Formula & Space group & Case & Method & Remark & Result \\
\hline
CoNi$_{7}$Ge$_{4}$ & Pm & - & DFT (r2SCAN) & - & N(E) within ~0.4 eV of E$_{F}$ 0.472 states/eV per atom \\
La$_{6}$Rh$_{2}$CoPt & R3 & - & OFR2 & - & N(E) within ~0.4 eV of E$_{F}$ 0.739 states/eV per atom \\
Sc3Rh4Ga & R-3m & neutral Sc vacancy (8-fold site), 32-atom cell & HSE03 & - & N(E) within ~0.4 eV of E$_{F}$ 0.261 states/eV per atom \\
Sc$_{4}$Co$_{6}$InGa & P$\bar{3}$m1 & - & DFT (r2SCAN) & doubtful: it relaxed to a cell whose proportions differ from the given one's by over 8% & N(E) within ~0.4 eV of E$_{F}$ 0.634 states/eV per atom; near-E$_{F}$ spin polarization -23.23 %; VRH shear modulus G 42.46 GPa; Hill-averaged Young's modulus 113.5 GPa; Γ-point frequency of the computational cell's topmost phonon branch 293.5 cm-1; largest local magnetic moment (spin contribution) 1.723 Bohr magnetons \\